Calculated properties

formula & space group & system & functional & remark & result \\
\hline
WRu2Al (110) & P4/mmm, #123 & film thickness 4.2 Å & vdW-DF2 & - & density of states within about 0.2 eV of the Fermi energy 0.662 states/eV per atom \\
TiSe2 & Fd-3m, #227 & - & PET-MAD-S 1.6+D3(BJ) (machine-learned potential) & - & formation energy per atom -1.3 eV per atom \\
Mn2FeCo & I4/mmm & - & MEAM (force field) & - & VRH shear modulus G 53.92 GPa; E_VRH 146.3 GPa; elastic tensor component C11 222.2 GPa; elastic tensor component C12 158.6 GPa; elastic tensor component C13 145.7 GPa; elastic tensor component C33 194.4 GPa \\
Co8NiB2Si4 & I-42m, #121 & - & PBEsol & - & cell parameter a 8.477 Å; cell parameter along the c axis 4.102 Å \\
CsRb2ScF6 & Fm-3m & - & MS0 & - & formation energy per atom -3.3 eV per atom \\
HfPt2S6 & R-3, #148 & freestanding sheet, 1-layer-thick film & r2SCAN+D3(BJ)-ATM & - & reciprocal of the direction-averaged inverse hole effective mass 2.334 m₀ \\
TiPdAu2 & Pmmn, #59 & - & HSE06 & - & calculated bandgap energy 0.0 eV \\
YbNi4Au & F-43m, #216 & Va_Yb×, calculated in a cell of 24 atoms & mBEEF & doubtful; 4f moments left out & total spin moment per cell 11.75 Bohr magnetons \\